Calculated properties

r²SCAN+rVV10 gives lone gallium atom on a free-standing one-layer 1H-MoSe$_{2}$ membrane with one vacant Se column (two Se atoms missing) (remark: this method missed its lab check) a binding energy at the most stable site, relative to the free atom (positive = bound) of 2.41 eV, a ΔE$_{TS}$ for atom permeation, referenced to the gas-phase atom of -0.41 eV, an adsorption energy at the most stable site relative to bulk Ga, negative if more stable than the bulk of 0.62 eV, a formation energy of the pass-through transition state, referenced to bulk Ga of 2.62 eV, a ΔE at the most stable site, relative to an adatom on the defect-free sheet of -1.17 eV and an energy relative to an adatom on the pristine sheet at the transition state for passing through of 0.84 eV.
r²SCAN+rVV10 predicts that single Sc atom on freestanding graphene with a V3 defect (remark: this method missed its lab check) has a binding energy at the most stable site, relative to the free atom (positive = bound) of 7.40 eV, a ΔE$_{TS}$ for atom permeation, referenced to the gas-phase atom of -7.32 eV, an adsorption energy at the most stable site relative to bulk Sc, negative if more stable than the bulk of -3.21 eV, a formation energy of the pass-through transition state, referenced to bulk Sc of -3.13 eV, a ΔE at the most stable site, relative to an adatom on the defect-free sheet of -5.85 eV and an energy relative to an adatom on the pristine sheet at the transition state for passing through of -5.77 eV.
DFT-r2SCAN predicts that the Al-O complex (substitutional Al and off-center substitutional O on two Ir sites) in iridium in Fm$\bar{3}$m (supercell of 108 sites, pair distance 1.79 Å, ideal sites 2.72 Å apart, no shared host neighbours, O with 2 neighbouring Ir) (remark: this method missed its lab check on indium's pairs in Cu and Ag; may include binding to the vacancy beside O) has a binding energy (positive for attraction) of 0.940 eV.
rev-vdW-DF2 gives single Cd atom on freestanding pristine monolayer 1H-TaS$_{2}$ (remark: the same calculation in r2SCAN+rVV10 missed its lab check) a binding energy at the most stable site, relative to the free atom (positive = bound) of 0.51 eV, a ΔE$_{TS}$ for atom permeation, referenced to the gas-phase atom of 3.79 eV, an adsorption energy at the most stable site relative to bulk Cd, negative if more stable than the bulk of 0.33 eV and a formation energy of the pass-through transition state, referenced to bulk Cd of 4.63 eV.
RPBE on rescaled r²SCAN geometries gives the Co-O pair (Co on Al's site and interstitial O) in Al in Fm-3m (108-site supercell, 4.41 Å apart, sharing 1 host neighbour, O beside 4 Al) (remark: not checked against measurements; takes r2SCAN's k-mesh correction, which is too large for this functional; too high if the lone guest has a lower state with a moment; may not be converged with the k-mesh) a binding energy (positive for attraction) of 0.042 eV.
RPBE on r²SCAN+rVV10 geometries predicts that one Mg atom on free-standing monolayer h-BN with a single N vacancy (remark: the same calculation in r2SCAN+rVV10 missed its lab check) has a binding energy at the most stable site, relative to the free atom (positive = bound) of 0.33 eV, a ΔE$_{TS}$ for atom permeation, referenced to the gas-phase atom of 3.15 eV, a ΔE at the most stable site, relative to an adatom on the defect-free sheet of -0.38 eV and an energy relative to an adatom on the pristine sheet at the transition state for passing through of 3.10 eV.
r²SCAN+rVV10 predicts that one Au atom on suspended graphene with a hexa-vacancy comprising one hexagonal ring (remark: this method missed its lab check) has a binding energy at the most stable site, relative to the free atom (positive = bound) of 5.77 eV, an adsorption energy at the most stable site relative to bulk Au, negative if more stable than the bulk of -1.96 eV and a ΔE at the most stable site, relative to an adatom on the defect-free sheet of -5.27 eV.
rev-vdW-DF2 on r²SCAN+rVV10 geometries gives single Li atom on free-standing monolayer 1H-MoS$_{2}$ with a V_MoS3 vacancy complex (one Mo and three neighbouring S, cut from the upper face) (remark: the same calculation in r2SCAN+rVV10 missed its lab check) a binding energy at the most stable site, relative to the free atom (positive = bound) of 2.68 eV, a ΔE$_{TS}$ for atom permeation, referenced to the gas-phase atom of -2.43 eV, a ΔE at the most stable site, relative to an adatom on the defect-free sheet of -0.95 eV and an energy relative to an adatom on the pristine sheet at the transition state for passing through of -0.70 eV.
rev-vdW-DF2 on r²SCAN+rVV10 geometries gives one cobalt atom on an unsupported, defect-free monolayer of 1T-PtS$_{2}$ (remark: the same calculation in r2SCAN+rVV10 missed its lab check) a binding energy at the most stable site, relative to the free atom (positive = bound) of 3.13 eV and a ΔE$_{TS}$ for atom permeation, referenced to the gas-phase atom of -0.89 eV.
PBEsol on rescaled r²SCAN geometries predicts that the F-O pair (F off-centre on a vacant Mo site and interstitial O) in Mo in Im-3m (108-site supercell, 2.23 Å apart, sharing no host neighbours, F beside 3 Mo, O beside 5 Mo) (remark: not checked against measurements; may include binding to the vacancy beside F; the interaction reaches far, so further shells and periodic images may matter) has a binding energy (positive for attraction) of 2.142 eV.
rev-vdW-DF2 on r²SCAN+rVV10 geometries gives one Ru atom on free-standing monolayer 1H-WSe2 with two neighbouring empty Se columns (remark: the same calculation in r2SCAN+rVV10 missed its lab check) a binding energy at the most stable site, relative to the free atom (positive = bound) of 5.44 eV, a ΔE$_{TS}$ for atom permeation, referenced to the gas-phase atom of -5.35 eV, a ΔE at the most stable site, relative to an adatom on the defect-free sheet of -2.93 eV and an energy relative to an adatom on the pristine sheet at the transition state for passing through of -2.84 eV.
HSE06-D3(BJ) on r²SCAN+rVV10 geometries predicts that a single Cl atom on a pristine freestanding 1H-WS$_{2}$ monolayer (remark: barely checked against measurements) has a binding energy at the most stable site (relative to the free atom, positive if bound) of 0.77 eV and an energy relative to ½ Cl2 (at its deepest site) of 0.55 eV.
RPBE on r²SCAN+rVV10 geometries predicts that lone zinc atom on a free-standing one-layer 1H-MoSe$_{2}$ membrane with one vacant Se column (two Se atoms missing) (remark: the same calculation in r2SCAN+rVV10 missed its lab check) has a binding energy at the most stable site, relative to the free atom (positive = bound) of -0.29 eV, a ΔE$_{TS}$ for atom permeation, referenced to the gas-phase atom of 2.85 eV, a ΔE at the most stable site, relative to an adatom on the defect-free sheet of 0.15 eV and an energy relative to an adatom on the pristine sheet at the transition state for passing through of 2.72 eV.
PBEsol on rescaled r²SCAN geometries predicts that the Al_Cu–S_Cu defect pair in copper in Fm$\bar{3}$m (cell with 108 lattice sites, actual separation 4.42 Å, nominal site separation 4.37 Å, 2 mutual host neighbours) (remark: the same calculation in r2SCAN missed its lab check on indium's pairs in Cu and Ag) has a binding energy (positive for attraction) of -0.007 eV.
RPBE on r²SCAN+rVV10 geometries gives a single Ag atom on free-standing graphene with a double vacancy in its 555-777 reconstruction (remark: the same calculation in r2SCAN+rVV10 missed its lab check) a binding energy at the most stable site, relative to the free atom (positive = bound) of 0.32 eV, a ΔE$_{TS}$ for atom permeation, referenced to the gas-phase atom of 6.03 eV, a ΔE at the most stable site, relative to an adatom on the defect-free sheet of -0.56 eV and an energy relative to an adatom on the pristine sheet at the transition state for passing through of 5.79 eV.
HSE06+rVV10 on r²SCAN+rVV10 geometries predicts that lone chromium atom on a free-standing one-layer 1H-WSe$_{2}$ membrane with one vacant Se column (two Se atoms missing) (remark: the same calculation in r2SCAN+rVV10 missed its lab check) has a binding energy at the most stable site, relative to the free atom (positive = bound) of 2.38 eV and a ΔE at the most stable site, relative to an adatom on the defect-free sheet of -1.63 eV.
RPBE on r²SCAN+rVV10 geometries gives one Al adatom on 4% biaxially tensile-strained free-standing monolayer 1H-MoS$_{2}$ with two S vacancies, one on each face, as near as they can be (remark: the same calculation in r2SCAN+rVV10 missed its lab check) a binding energy at the most stable site, relative to the free atom (positive = bound) of 2.66 eV, a ΔE$_{TS}$ for atom permeation, referenced to the gas-phase atom of -0.86 eV, a ΔE at the most stable site, relative to an adatom on the defect-free sheet of -1.07 eV and an energy relative to an adatom on the pristine sheet at the transition state for passing through of 0.73 eV.
RPBE on r²SCAN+rVV10 geometries predicts that lone platinum atom on a free-standing one-layer 1H-MoS$_{2}$ membrane with a small pore of two neighbouring missing S columns (remark: the same calculation in r2SCAN+rVV10 missed its lab check) has a binding energy at the most stable site, relative to the free atom (positive = bound) of 4.46 eV, a ΔE$_{TS}$ for atom permeation, referenced to the gas-phase atom of -2.59 eV, a ΔE at the most stable site, relative to an adatom on the defect-free sheet of -2.32 eV and an energy relative to an adatom on the pristine sheet at the transition state for passing through of -0.45 eV.
r²SCAN+rVV10 gives one H atom on free-standing pristine hexagonal bilayer SiO2 (remark: barely checked against measurements) a binding energy at the most stable site (relative to the free atom, positive if bound) of 0.20 eV and an energy relative to ½ H2 (at its deepest site) of 2.13 eV.
rev-vdW-DF2 on r²SCAN+rVV10 geometries predicts that lone potassium atom on a free-standing one-layer 1H-WSe$_{2}$ membrane with a small pore of two neighbouring missing Se columns (remark: the same calculation in r2SCAN+rVV10 missed its lab check) has a binding energy at the most stable site, relative to the free atom (positive = bound) of 2.36 eV, a ΔE$_{TS}$ for atom permeation, referenced to the gas-phase atom of 0.01 eV, a ΔE at the most stable site, relative to an adatom on the defect-free sheet of -1.47 eV and an energy relative to an adatom on the pristine sheet at the transition state for passing through of 0.91 eV.
HSE06+rVV10 on r²SCAN+rVV10 geometries gives one Rh adatom on free-standing monolayer 1H-MoS$_{2}$ with a 21.8° pentagon-heptagon tilt boundary containing S-S bonds (remark: the same calculation in r2SCAN+rVV10 missed its lab check) a binding energy at the most stable site, relative to the free atom (positive = bound) of 6.46 eV, a ΔE$_{TS}$ for atom permeation, referenced to the gas-phase atom of -4.43 eV, a ΔE at the most stable site, relative to an adatom on the defect-free sheet of -3.82 eV and an energy relative to an adatom on the pristine sheet at the transition state for passing through of -1.78 eV.
rev-vdW-DF2 on r²SCAN+rVV10 geometries gives one lead atom on a suspended hexagonal BN single layer with one nitrogen monovacancy (remark: the same calculation in r2SCAN+rVV10 missed its lab check) a binding energy at the most stable site, relative to the free atom (positive = bound) of 2.14 eV, a ΔE$_{TS}$ for atom permeation, referenced to the gas-phase atom of 4.24 eV, a ΔE at the most stable site, relative to an adatom on the defect-free sheet of -1.65 eV and an energy relative to an adatom on the pristine sheet at the transition state for passing through of 4.73 eV.
RPBE on r²SCAN+rVV10 geometries predicts that one platinum atom on an unsupported, defect-free monolayer of 1T-SnS$_{2}$ (remark: the same calculation in r2SCAN+rVV10 missed its lab check) has a binding energy at the most stable site, relative to the free atom (positive = bound) of 3.92 eV and a ΔE$_{TS}$ for atom permeation, referenced to the gas-phase atom of -1.72 eV.
HSE06+rVV10 on r²SCAN+rVV10 geometries gives Mn adatom on porous free-standing graphene lacking one six-atom ring, the 6 dangling-bond edge atoms each capped by one F (remark: the same calculation in r2SCAN+rVV10 missed its lab check; a lower state that displaces an atom of the sheet isn't counted) a binding energy at the most stable site, relative to the free atom (positive = bound) of 0.23 eV and a ΔE at the most stable site, relative to an adatom on the defect-free sheet of -0.20 eV.